1. Sr-Mg-Zn compound SrMg5Zn2 in Immm, orthorhombic, neutral missing Zn atom, 24 atoms per supercell: DFT-HSE06 D(E) averaged from about 0.4 eV below to about 0.4 eV above E_F 0.420 states/eV per atom
2. Ta3TeI7 in P6_3mc, hexagonal, two-dimensional structure, 2L: DFT (LDA) (remark: doubtful: the gap is so narrow that the bands may be crossed or inverted) theoretical energy band gap 0.09 eV
3. Zn3SeTe2 in Pmm2, orthorhombic, Bi on the Te site (site 2 of 3), 1/8 substitution: DFT-r2SCAN unit-cell edge length a 4.168 Å, lattice parameter b 12.76 Å, cell length c 6.011 Å, average distance from the dopant site to its 4 nearest neighbors 2.680 Å, relative change in volume per atom 0.439 %
4. AgAlTe2 in I-42d, Sn substituting for Ag, 1 in 8: DFT-PBEsol theoretical widest gap in the density of states around E_F 0.371 eV, theoretical energy separation between the highest filled and lowest empty states 0.000 eV [experimental value: undoped AgAlTe2 (chalcopyrite, I-42d): band gap 2.27 eV (direct)]
5. Ti2WB2 (titanium tungsten boride) in P4/mbm, tetragonal, (100)-oriented surface, 12.0 Å thick layer: DFT-PBEsol theoretical energy band gap 0.00 eV
6. Zr2InN in R-3m, (11-20) surface, 8.1 Å film: r2SCAN+SOC (remark: doubtful: it includes the strain energy of another functional's geometry) surface energy γ 1.68 J m-2
7. Zr8C5N3 in R-3m, rhombohedral, B on the C site (site 2 of 3), 1/10 substitution: DFT-r2SCAN unit-cell edge length a 6.614 Å, cell length c 16.20 Å, average distance from the dopant site to its 6 nearest neighbors 2.359 Å, relative change in volume per atom 0.686 %
8. In3P2As in Cc, monoclinic, (010)-oriented surface, 18.9 Å thick layer: LAK (remark: doubtful: it includes the strain energy of another functional's geometry) surface energy γ 0.66 J m-2
9. Th2N2S in P-3m1, trigonal, (11-20)-oriented surface, 15.9 Å thick layer: r2SCAN+SOC theoretical lowest direct bandgap 1.714 eV
10. Ta7Ge in Fmmm: DFT-PBEsol D(E) averaged from about 0.4 eV below to about 0.4 eV above E_F 0.948 states/eV per atom
11. BaC2 (barium carbide) in C2/c, monoclinic, (010)-oriented surface, 7.1 Å thick layer: PET-OMat-S+D3(BJ) (machine-learned potential) (remark: doubtful: the cells may differ in a second way, such as a distortion that only some of them made, so their differences needn't come from the stated change) surface energy γ 0.73 J m-2
12. Ta2MoCo8Ni in P3m1, neutral Mo-on-Ta antisite (next to 10 Co, 3 Ni and 3 Ta), 36-atom cell: PBEsol+DMFT largest lasting magnetic moment of any d shell in the paramagnetic regime 0.638 μ_B, max. d-shell μ_inst 1.797 μ_B
13. SnGe11 (tin germanide) in P1, triclinic, Sb on the Ge site (site 9 of 11), 1/33 substitution: DFT-HSE06 D(E) averaged from about 0.4 eV below to about 0.4 eV above E_F 0.172 states/eV per atom
14. MgCd2STe2 in Cm, monoclinic, (010)-oriented surface, 6.6 Å thick layer: DFT-r2SCAN CBM depth below vacuum 3.49 eV
15. Ca-Mg-La compound Ca3Mg8La in R3m, rhombohedral, neutral Mg antisite on the La site, 48 atoms per supercell: DFT-r2SCAN avg. 1NN radial relaxation around the defect (+ outward, − inward) -0.035 Å, maximum host-atom displacement 0.083 Å
16. TaSn3SSe7 in Pm, monoclinic: r2SCAN+D3(BJ)-ATM D(E) averaged from about 0.4 eV below to about 0.4 eV above E_F 0.181 states/eV per atom
17. Ni in Fm-3m, cubic, (110)-oriented surface, 12.2 Å thick layer: DFT-r2SCAN theoretical energy band gap 0.00 eV [experimental value: bulk Ni (Fm-3m): band gap 0 eV (a metal, no gap)]
18. AgSbTe2 in Fd-3m, cubic, (110)-oriented surface, 6.0 Å thick layer: DFT-PBEsol surface energy γ 0.27 J m-2
19. L21 Ni2CuSb: DFT-HSE06 theoretical energy band gap 0.00 eV
20. Co5CuAl6 in Cmmm, (010) surface, 12.1 Å film: vdW-DF2 (remark: doubtful: it includes the strain energy of another functional's geometry) surface energy γ 1.32 J m-2
21. V2AgO6 in P-1, neutral Ag vacancy, 36-atom cell, from the pure elements: DFT-r2SCAN (remark: doubtful: it includes the strain energy of another functional's geometry) E_f 2.43 eV
22. CaFeNiAs2 (calcium iron nickel arsenide) in I-4m2, tetragonal, (100)-oriented surface, 7.9 Å thick layer: DFT (LDA) (remark: not the ground state; doubtful: it includes the strain energy of another functional's geometry) surface energy γ 1.37 J m-2
23. Ga6P5Sb in Cm, monoclinic: MACE-MPA-0 (machine-learned potential) Debye temperature Θ_D from the average sound velocity 308.7 K
24. Ca-Au compound Ca3Au4 in R-3, rhombohedral, Zn on the Au site (site 1 of 3), 1/16 substitution: r2SCAN+SOC (remark: doubtful: it includes the strain energy of another functional's geometry) substitutional energy 1.06 eV
25. Nb-Co compound Nb5Co in Cmmm, orthorhombic, (010)-oriented surface, 13.3 Å thick layer: DFT (LDA) electron work function 4.27 eV
26. Cs3Ag2I (cesium silver iodide) in C2/c, monoclinic: DFT-HSE06 theoretical density 3.417 g/cm3, mean nearest-neighbour (NN) spacing 3.904 Å, unit-cell edge length a 9.606 Å, lattice parameter b 16.62 Å, cell length c 9.579 Å, cell angle beta (conventional cell) 109.6 °
27. ordered ZrPdCuGa0.5Al0.5 in P-4m2, tetragonal, neutral Pd antisite on the Al site, relative to the pure elements, supercell of 32 atoms: PET-OMat-S (machine-learned potential) E_f 0.56 eV
28. Zr-Ru-Ga compound Zr3Ru4Ga in P4/mmm, tetragonal, neutral missing Ga atom, 32 atoms per supercell: DFT-PBEsol D(E) averaged from about 0.4 eV below to about 0.4 eV above E_F 0.469 states/eV per atom
29. Ca2MgCu3As4 in C222: DFT-PBEsol D(E) averaged from about 0.4 eV below to about 0.4 eV above E_F 0.127 states/eV per atom
30. Ta3B4 in Immm, Sc substituting for Ta (7-fold site), 1 in 15: DFT-r2SCAN D(E) averaged from about 0.4 eV below to about 0.4 eV above E_F 0.233 states/eV per atom
31. β-CsBiS2, (001)-oriented surface, 3.6 Å thick layer: PBEsol+D3(BJ) IP 4.10 eV
32. Sc6Ge2PTe3 in C2/m, neutral Sc vacancy (site 1 of 2), 36-atom cell: DFT-r2SCAN avg. 1NN radial relaxation around the defect (+ outward, − inward) 0.019 Å, maximum host-atom displacement 0.112 Å